DFT results

[r2SCAN meta-GGA] FrMnBr3 [P63/mmc] (remark: not the ground state): net moment = 1.00 μB per atom
[DFT (PBEsol)] Y4Se3O2 [C2/m], S substituting for Se (6-fold site), 1 in 9: density of states within about 0.4 eV of the Fermi level = 0.313 states/eV per atom
[HSE06 hybrid DFT] Nb2SbO7F [Cmmm]: volume = 11.9 Å³ per atom
[MACE-MPA-0 (machine-learned potential)] Ti-Mo-Au compound Ti2MoAu [P4/mmm], (110)-oriented surface, 6.8 Å thick film: surface energy = 1.86 J/m²
[DFT-LDA] calcium molybdenum oxide CaMo2O4 [Cmcm], neutral O interstitial, pure-element reservoirs, 42-atom supercell (remark: doubtful: it includes the strain energy of another functional's geometry): defect formation energy = -1.85 eV
[LC-ωPBE+SOC] CdHg4S2Se3 [Imm2]: calculated widest gap near the Fermi level = 4.566 eV, calculated gap between filled and empty levels = 4.566 eV
[r2SCAN meta-GGA] Mo2S2SeTe [Pm], 2D sheet, 2 layers thick (remark: doubtful): electron affinity = 3.79 eV
[DFT (PBEsol)] Ru-Au-Ga compound Ru5AuGa6 [Immm], (001)-oriented surface, 12.7 Å thick film: surface energy = 1.96 J/m²
[DFT (PBEsol)] hexagonal GeSb4Te7, Pt-for-Sb substitution (site 1 of 2), substitution level 1/16 (remark: doubtful: it includes the strain energy of another functional's geometry): substitution energy = 0.69 eV
[DFT (PBEsol)] Ga4Al4AsSb7 [Cm], Sn substituting for Al (site 4 of 4), 1 in 12 (remark: doubtful): substitution energy = 0.77 eV
[HSE06 hybrid DFT] Cd3Hg2STe4(010) slab [P1], 4.5 Å thick film: ionization potential = 5.81 eV
[HSE06 hybrid DFT] PtZn3 [I4/mmm], (100) surface, 3.7 Å film (remark: doubtful): work function = 3.38 eV
[r2SCAN meta-GGA] strontium lanthanum copper arsenide SrLaCu2As2 [P-3m1], (11-20)-oriented surface, 4.2 Å thick film: work function = 3.02 eV
[r2SCAN meta-GGA] Rb5NaO2Te [P4/mmm], As-for-Te substitution, substitution level 1/4 (remark: doubtful): largest spin moment on one atom = 0.743 μB
[DFT (PBEsol)] Ni-Au-In-Co compound Ni10Au2In3Co [Pmmm]: density of states within about 0.4 eV of the Fermi level = 1.038 states/eV per atom, spin polarisation near the Fermi level = -41.48 %, shear modulus (Hill average) = 69.30 GPa, Young's modulus (Hill average) = 184.2 GPa, largest spin moment on one atom = 2.026 μB, energy of mixing from Ni5AuIn2 and Ni5AuCo2 in the I4/mmm structure = 20.53 meV/atom
[r2SCAN meta-GGA] PtTe5 [Cmmm], (100) surface, 6.2 Å film: surface energy = 0.56 J/m²
[DFT (PBEsol)] strontium calcium germanide SrCaGe [P-62m], (10-10)-oriented surface, 13.9 Å thick film: surface energy = 0.72 J/m²
[OFR2] Sr-Ir-Zn compound SrIrZn2 [R-3m], (11-20)-oriented surface, 10.7 Å thick film: calculated band gap = 0.00 eV
[r²SCAN+D3(BJ)] Pt5Se8Te2 [P-3m1]: lattice constant a = 3.801 Å, lattice constant c = 25.78 Å
[r²SCAN+D3(BJ)-ATM] In4Ga4P3As5 [P3m1], S substituting for P (next to 3 Ga and 1 In), 1 in 9 (remark: doubtful): net spin moment of the cell = 0.115 μB, largest spin moment on one atom = 0.008 μB
[SevenNet-l3i5+D3(BJ) (machine-learned potential)] Y2Sc2In3N7 [R3m], neutral In vacancy (site 1 of 3), 42-atom cell, from the pure elements: defect formation energy = 3.47 eV
[HSE06 hybrid DFT] Pd-Au compound Pd3Au13 [Amm2], neutral vacant Au site (site 3 of 7), supercell of 32 atoms, under palladium-rich conditions (remark: doubtful: it includes the strain energy of another functional's geometry): defect formation energy = 0.81 eV
[DFT (PBEsol)] strontium gold phosphide SrAuP [P-6m2], (11-20)-oriented surface, 4.3 Å thick film: electron affinity = 2.83 eV
[DFT (PBEsol)] SrTeF6 [C2/m]: volume = 22.4 Å³ per atom